Simulation summary

HISS gives an O vacancy with added H and F near the interface of amorphous Al2O3 on bixbyite In2O3(001) (distance to interface 1: 0.0 Å, bixbyite In₂O₃ side) (remark: one site in one model; not checked against measurements) a binding energy (positive if bound) relative to a free H atom and a free F atom (charge +2 before and after) of 9.39 eV, a binding energy (positive if bound) relative to a free H atom and a free F atom (charge 0 before and after) of 7.43 eV, a binding energy (positive if bound) relative to a free H atom and a free F atom (Fermi level at the VBM of bixbyite In2O3) of 9.39 eV, a binding energy (positive if bound) relative to a free H atom and a free F atom (Fermi level at mid-gap of bixbyite In2O3) of 9.39 eV and a binding energy (positive if bound) relative to a free H atom and a free F atom (Fermi level at the CBM of bixbyite In2O3) of 8.12 eV.
HISS gives an O vacancy with added H and F near the interface of amorphous HfO2 on amorphous In2O3 (0.0 Å into the amorphous HfO2 from interface 1) (remark: one site in one model; a lower structure may be missing; not checked against measurements) a binding energy (positive if bound) relative to a free H atom and a free F atom (charge +2 before and after) of 8.92 eV, a binding energy (positive if bound) relative to a free H atom and a free F atom (Fermi level at the VBM of amorphous In2O3) of 8.92 eV, a binding energy (positive if bound) relative to a free H atom and a free F atom (Fermi level at mid-gap of amorphous In2O3) of 8.92 eV and a binding energy (positive if bound) relative to a free H atom and a free F atom (Fermi level at the CBM of amorphous In2O3) of 8.92 eV.
DFT (r2SCAN) predicts that a vacant oxygen site to which H and F have been added near the boundary between an amorphous SiO₂ film and the underlying amorphous InGaZnO₄ (model #2) (a-InGaZnO₄ side of interface 2, d = 0.5 Å) (remark: one site in one model; the defect moves or rebonds away from this site; a lower structure may be missing; not checked against measurements) has a binding energy (positive if bound) relative to a free H atom and a free F atom (charge +2 before and after) of 7.69 eV, a binding energy (positive if bound) relative to a free H atom and a free F atom (Fermi level at the VBM of amorphous InGaZnO4) of 7.69 eV, a binding energy (positive if bound) relative to a free H atom and a free F atom (Fermi level at mid-gap of amorphous InGaZnO4) of 7.69 eV and a binding energy (positive if bound) relative to a free H atom and a free F atom (Fermi level at the CBM of amorphous InGaZnO4) of 7.69 eV.